Calculated properties

When MnLi$_{2}$PoO$_{6}$ (space group Pnn2) is calculated with HSE, the calculated min. direct gap is 2.86 eV and the calculated band gap including spin-orbit coupling is 2.77 eV.
We ran r²SCAN on cesium lithium chromium hydride (Cs$_{2}$LiCrH$_{6}$) (space group P-3m1) and found that its calculated min. direct gap is 3.34 eV.
We ran r2SCAN+U on BaCoPO$_{4}$F (space group P2$_{1}$2$_{1}$2$_{1}$) and found that its calculated min. direct gap is 3.63 eV.
When C$_{18}$H$_{14}$N$_{8}$ (space group P-1) is calculated with HSE, the calculated min. direct gap is 4.11 eV and the calculated band gap including spin-orbit coupling is 4.11 eV.
When CoMn$_{3}$P$_{4}$O$_{16}$ (space group Pm) is calculated with HSE, the calculated min. direct gap is 2.30 eV.
We ran HSE on SrAl$_{2}$O$_{7}$B$_{2}$ (space group R32) and found that its calculated min. direct gap is 6.42 eV and its calculated band gap including spin-orbit coupling is 6.39 eV.
We ran r2SCAN+U on FeSe$_{2}$O$_{5}$ (space group C2/c) and found that its calculated min. direct gap is 2.28 eV.
When LiCeZnAs2 (space group P3m1) is calculated with HSE, the calculated min. direct gap is 1.30 eV.
When C2H6K3O8P (space group P-1) is calculated with HSE, the calculated min. direct gap is 6.66 eV and the calculated band gap including spin-orbit coupling is 6.66 eV.
When FrAgH2 (space group Fd-3m) is calculated with r²SCAN, the calculated min. direct gap is 2.55 eV, the calculated band gap including spin-orbit coupling is 2.46 eV and the calculated lowest direct bandgap including spin-orbit interaction is 2.53 eV.
We ran HSE on potassium lead vanadium chloride (KPbVCl$_{6}$) (space group P312) and found that its calculated min. direct gap is 2.46 eV and its calculated band gap including spin-orbit coupling is 2.41 eV.
When SbI3Cl8 (space group P-1) is calculated with HSE, the calculated min. direct gap is 2.21 eV, the calculated band gap including spin-orbit coupling is 2.13 eV and the calculated lowest direct bandgap including spin-orbit interaction is 2.15 eV.
When barium lanthanum gallium selenide (Ba$_{2}$LaGaSe$_{5}$) (space group P-1) is calculated with HSE, the calculated min. direct gap is 2.81 eV and the calculated band gap including spin-orbit coupling is 2.45 eV.
We ran HSE on Li$_{2}$VCO$_{7}$P (space group P2$_{1}$) and found that its calculated min. direct gap is 3.50 eV.
We ran HSE on silver copper fluoride (AgCu$_{2}$F$_{8}$) (space group P2$_{1}$/c) and found that its calculated min. direct gap is 2.59 eV.
When potassium lead magnesium oxide (K$_{2}$PbMgO$_{4}$) (space group P2/m) is calculated with HSE, the calculated min. direct gap is 3.10 eV, the calculated band gap including spin-orbit coupling is 2.76 eV and the calculated lowest direct bandgap including spin-orbit interaction is 3.10 eV.
When strontium copper scandium selenide (SrCuScSe$_{3}$) (space group Cmcm) is calculated with HSE, the calculated min. direct gap is 1.82 eV and the calculated band gap including spin-orbit coupling is 1.50 eV.
When Cs3Sm2TbTe6 (space group C2/m) is calculated with HSE (remark: 4f levels left out), the calculated min. direct gap is 2.47 eV, the calculated band gap including spin-orbit coupling is 1.57 eV and the calculated lowest direct bandgap including spin-orbit interaction is 2.34 eV.
When thallium zinc tin telluride (Tl$_{2}$ZnSnTe$_{4}$) (space group I-42m) is calculated with r2SCAN+rVV10, the calculated min. direct gap is 0.68 eV and the calculated band gap including spin-orbit coupling is 0.47 eV.
When C$_{6}$H$_{9}$NO$_{7}$S (space group P-1) is calculated with HSE, the calculated min. direct gap is 4.23 eV and the calculated band gap including spin-orbit coupling is 4.23 eV.
When GdTaO4 (space group Cmc21) is calculated with r²SCAN, the calculated min. direct gap is 4.26 eV and the calculated band gap including spin-orbit coupling is 3.94 eV.
We ran r2SCAN+rVV10 on Tl3DyAc2Te6 (space group C2/m) (remark: 4f levels left out) and found that its calculated min. direct gap is 1.81 eV, its calculated band gap including spin-orbit coupling is 1.12 eV and its calculated lowest direct bandgap including spin-orbit interaction is 1.60 eV.
We ran HSE on cesium americium chloride (Cs$_{3}$Am$_{2}$Cl$_{8}$) (space group P-1) and found that its calculated min. direct gap is 0.18 eV.
We ran r2SCAN+rVV10 on rubidium neptunium tin selenide (Rb$_{2}$Np$_{2}$SnSe$_{6}$) (space group C2/m) and found that its calculated min. direct gap is 0.66 eV and its calculated band gap including spin-orbit coupling is 0.61 eV.
When C$_{14}$H$_{20}$BN (space group P2$_{1}$/m) is calculated with r2SCAN+rVV10, the calculated min. direct gap is 2.67 eV.
When silver copper plutonium chloride (Ag$_{2}$CuPuCl$_{8}$) (space group P-1) is calculated with HSE, the calculated min. direct gap is 1.37 eV.
When barium strontium gold oxide (Ba$_{4}$SrAu$_{2}$O$_{8}$) (space group I4/mmm) is calculated with GW (G0W0@r2SCAN), the calculated min. direct gap is 3.23 eV, the quasi-particle pole strength at the valence band top is 0.75, the Z factor at the conduction band edge is 0.79, the calculated band gap including spin-orbit coupling is 3.26 eV and the calculated lowest direct bandgap including spin-orbit interaction is 3.26 eV.
When uranium neptunium sulfide (UNp$_{4}$S$_{10}$) (space group I4/m) is calculated with HSE, the calculated min. direct gap is 1.99 eV.
We ran HSE on Cs2Au2SnS4 (space group Fddd) and found that its calculated min. direct gap is 3.10 eV, its calculated band gap including spin-orbit coupling is 2.86 eV and its calculated lowest direct bandgap including spin-orbit interaction is 2.93 eV.
As measured, WSe2 (2H, P63/mmc) has a smallest direct gap of 1.73 eV. As measured, WSe2 (P63/mmc) has a band gap of 1.22 eV (indirect). When tungsten selenide (WSe$_{2}$) (space group P6$_{3}$mc) is calculated with HSE, the calculated min. direct gap is 1.98 eV, the calculated band gap including spin-orbit coupling is 1.46 eV and the calculated lowest direct bandgap including spin-orbit interaction is 1.65 eV.
When NaTi2I6 (space group C2) is calculated with HSE, the calculated min. direct gap is 1.05 eV and the calculated band gap including spin-orbit coupling is 1.00 eV.
When C19H16ClNO3 (space group P21) is calculated with HSE, the calculated min. direct gap is 3.23 eV and the calculated band gap including spin-orbit coupling is 3.15 eV.